Calculated properties

An O atom (bonded to 2 In and 1 Ga; 2.39 Å from the defect) at an O vacancy holding one H (charge -1; as H on metal; the missing O was bonded to 3 In and 1 Ga; nearest metals Ga at 1.5 Å, In at 2.4 Å, In at 2.4 Å, In at 2.5 Å and Ga at 3.6 Å) in amorphous In-Ga mixed oxide with a molar In-to-Ga ratio of 1:1 was studied in r2SCAN (remark: not checked against measurements; a learned potential made the glass; it may ionize in a larger cell; metals trap two of the electrons, and in HSE06 such forms are almost never as stable as charge +1; without the cell's charged background, about 0.2 eV higher per unit of positive charge; with the core hole its sign may differ), where its ΔEB(O 1s, initial state) with respect to the pristine-film O average equals -0.28 eV and its O 1s BE shift (initial state only, same atom, defective minus pristine) equals 0.08 eV. An O atom (bonded to 3 Ga; 3.06 Å from the defect) at an O vacancy (charge 0; the missing O was bonded to 3 Ga; nearest metals Ga at 1.5 Å, Ga at 1.6 Å, Ga at 2.1 Å, Ga at 3.2 Å and Ga at 3.4 Å) in a-Ga2O3 was studied in r2SCAN (remark: not checked against measurements; a learned potential made the glass; with the core hole its sign may differ), where its ΔEB(O 1s, initial state) with respect to the pristine-film O average equals -0.07 eV and its O 1s BE shift (initial state only, same atom, defective minus pristine) equals -0.24 eV. Within r2SCAN, an O atom (bonded to 4 In; 2.70 Å from the defect) at interstitial H (charge +1; as a hydroxyl; nearest metals In at 2.4 Å, Zn at 2.6 Å, In at 2.6 Å, In at 2.9 Å and Ga at 3.0 Å) in amorphous indium gallium zinc oxide with an atomic ratio of In:Ga:Zn = 3:1:1 (remark: not checked against measurements; a learned potential made the glass; without the cell's charged background, about 0.2 eV higher per unit of positive charge; with the core hole its sign may differ) is found to have a ΔEB(O 1s, initial state) with respect to the pristine-film O average of 0.23 eV and an O 1s BE shift (initial state only, same atom, defective minus pristine) of -0.01 eV. Within r2SCAN, an O atom (bonded to 3 Ga; 3.09 Å from the defect) at interstitial H (charge -1; as a hydroxyl; nearest metals Ga at 2.4 Å, Ga at 2.5 Å, Ga at 2.9 Å, Ga at 3.0 Å and Ga at 3.2 Å) in amorphous Ga-Zn oxide (Ga:Zn = 5:1) (remark: not checked against measurements; a learned potential made the glass; metals trap two of the electrons; includes a lasting rearrangement of the glass; without the cell's charged background, about 0.2 eV higher per unit of positive charge; with the core hole its sign may differ) is found to have a ΔEB(O 1s, initial state) with respect to the pristine-film O average of -0.37 eV and an O 1s BE shift (initial state only, same atom, defective minus pristine) of -0.57 eV. Within r2SCAN, an O atom (bonded to 3 Ga; 3.91 Å from the defect) at an O vacancy holding one H (charge -1; as H on metal; the missing O was bonded to 1 In, 2 Ga and 1 Zn; nearest metals In at 1.6 Å, Ga at 2.0 Å, Ga at 2.1 Å, Zn at 2.7 Å and Ga at 3.5 Å) in amorphous indium gallium zinc oxide with an atomic ratio of In:Ga:Zn = 2:3:1 (remark: not checked against measurements; a learned potential made the glass; it may ionize in a larger cell; metals trap two of the electrons, and in HSE06 such forms are almost never as stable as charge +1; without the cell's charged background, about 0.2 eV higher per unit of positive charge; with the core hole its sign may differ) is found to have a ΔEB(O 1s, initial state) with respect to the pristine-film O average of 0.50 eV and an O 1s BE shift (initial state only, same atom, defective minus pristine) of 0.04 eV. An O atom (bonded to 1 Ga and 3 Zn; 2.86 Å from the defect) at an O vacancy with one H 3.9 Å away (charge -1; as H on metal; the missing O was bonded to 1 Ga and 3 Zn; the metals nearest to the vacant site are Zn at 1.5 Å, Zn at 1.6 Å, Zn at 1.8 Å, Zn at 2.0 Å and Zn at 3.3 Å) in amorphous Ga-Zn mixed oxide with a molar Ga-to-Zn ratio of 1:2 was studied in r2SCAN (remark: not checked against measurements; a learned potential made the glass; metals trap two of the electrons, and in HSE06 such forms are almost never as stable as charge +1; without the cell's charged background, about 0.2 eV higher per unit of positive charge; with the core hole its sign may differ), where its ΔEB(O 1s, initial state) with respect to the pristine-film O average equals 0.29 eV and its O 1s BE shift (initial state only, same atom, defective minus pristine) equals -0.04 eV. An O atom (bonded to 2 In and 2 Ga; 4.00 Å from the defect) at an O vacancy with two H 4.2 and 7.2 Å away (charge +2; as one H on metal and a hydroxyl; the missing O was bonded to 3 Ga; the metals nearest to the vacant site are Ga at 1.9 Å, Ga at 2.2 Å, Ga at 2.3 Å, Ga at 3.0 Å and Ga at 3.0 Å) in amorphous In-Ga oxide (In:Ga = 1:5) was studied in r2SCAN (remark: not checked against measurements; a learned potential made the glass; without the cell's charged background, about 0.2 eV higher per unit of positive charge; with the core hole its sign may differ), where its ΔEB(O 1s, initial state) with respect to the pristine-film O average equals 0.20 eV and its O 1s BE shift (initial state only, same atom, defective minus pristine) equals -0.01 eV. An O atom (bonded to 4 In; 3.13 Å from the defect) at an O vacancy with one H 2.2 Å away (charge -1; as H on metal; the missing O was bonded to 2 In and 1 Zn; the metals nearest to the vacant site are Zn at 1.7 Å, In at 1.7 Å, In at 1.9 Å, Zn at 3.1 Å and Zn at 3.5 Å) in amorphous In-Zn mixed oxide with a molar In-to-Zn ratio of 1:1 was studied in r2SCAN (remark: not checked against measurements; a learned potential made the glass; it may ionize in a larger cell; metals trap two of the electrons, and in HSE06 such forms are almost never as stable as charge +1; without the cell's charged background, about 0.2 eV higher per unit of positive charge; with the core hole its sign may differ), where its ΔEB(O 1s, initial state) with respect to the pristine-film O average equals -0.10 eV and its O 1s BE shift (initial state only, same atom, defective minus pristine) equals -0.15 eV. An O atom (bonded to 2 In and 2 Ga; 3.62 Å from the defect) at an O vacancy (charge +2; the missing O was bonded to 3 In and 1 Zn; nearest metals In at 2.3 Å, In at 2.3 Å, Zn at 2.5 Å, In at 2.5 Å and Ga at 3.4 Å) in amorphous indium gallium zinc oxide with an atomic ratio of In:Ga:Zn = 3:2:1 was studied in r2SCAN (remark: not checked against measurements; a learned potential made the glass; includes a lasting rearrangement of the glass; without the cell's charged background, about 0.2 eV higher per unit of positive charge; with the core hole its sign may differ), where its ΔEB(O 1s, initial state) with respect to the pristine-film O average equals 0.10 eV and its O 1s BE shift (initial state only, same atom, defective minus pristine) equals -0.01 eV. Within r2SCAN, an O atom (bonded to 1 In and 2 Zn; to 2 In and 2 Zn without the defect; 3.93 Å from the defect) at an O vacancy holding one H (charge -1; as H on metal; the missing O was bonded to 1 In and 3 Zn; nearest metals Zn at 1.3 Å, In at 2.0 Å, Zn at 2.1 Å, Zn at 2.3 Å and Zn at 3.1 Å) in amorphous In-Zn mixed oxide with a molar In-to-Zn ratio of 1:3 (remark: not checked against measurements; a learned potential made the glass; it may ionize in a larger cell; metals trap two of the electrons, and in HSE06 such forms are almost never as stable as charge +1; without the cell's charged background, about 0.2 eV higher per unit of positive charge; with the core hole its sign may differ) is found to have a ΔEB(O 1s, initial state) with respect to the pristine-film O average of -0.14 eV and an O 1s BE shift (initial state only, same atom, defective minus pristine) of -0.45 eV. Within r2SCAN, an O atom (bonded to 1 Ga and 2 Zn; 2.91 Å from the defect) at an O vacancy with one H 2.3 Å away (charge -1; as H on metal; the missing O was bonded to 2 Ga and 1 Zn; the metals nearest to the vacant site are Zn at 1.2 Å, Ga at 1.7 Å, Ga at 2.5 Å, Ga at 3.0 Å and Ga at 3.1 Å) in amorphous Ga-Zn mixed oxide with a molar Ga-to-Zn ratio of 2:1 (remark: not checked against measurements; a learned potential made the glass; metals trap two of the electrons; without the cell's charged background, about 0.2 eV higher per unit of positive charge; with the core hole its sign may differ) is found to have a ΔEB(O 1s, initial state) with respect to the pristine-film O average of -0.67 eV and an O 1s BE shift (initial state only, same atom, defective minus pristine) of -0.19 eV. An O atom (bonded to 2 In and 2 Zn; 3.26 Å from the defect) at an O vacancy with one H 3.5 Å away (charge -1; as H on metal; the missing O was bonded to 3 In and 1 Zn; the metals nearest to the vacant site are Zn at 1.5 Å, Zn at 1.7 Å, Zn at 1.8 Å, Zn at 2.4 Å and Zn at 3.2 Å) in a-InGaZnO4 was studied in r2SCAN (remark: not checked against measurements; a learned potential made the glass; metals trap two of the electrons, and in HSE06 such forms are almost never as stable as charge +1; includes a lasting rearrangement of the glass; without the cell's charged background, about 0.2 eV higher per unit of positive charge; with the core hole its sign may differ), where its ΔEB(O 1s, initial state) with respect to the pristine-film O average equals -0.32 eV and its O 1s BE shift (initial state only, same atom, defective minus pristine) equals -0.23 eV.